Simulation summary

When a surface Zr atom (bonded to 6 O, and to C of the adsorbate; 1.2 Å below the adsorbate-free surface's top heavy atom) beside the adsorbed product of the step O-Zr(NMe2)3* → O-Zr(NMe2)(NMeCH2)* + HNMe2 (earlier: Zr(NMe2)4 binds at O-H and loses NMe2 as HNMe2) on hydroxylated (-111) surface of monoclinic ZrO2 with 4.5 bridging OH groups per nm² (at a coverage of 0.75/nm²) is calculated with HSE06 ΔSCF on r2SCAN+rVV10 geometries (remark: its lab check passed, but had no case like this; the product may have lower forms; less sure for a transition metal in a compound), the binding energy offset of the zirconium 3d5/2 photoemission peak from the substrate's own peak is 0.03 eV.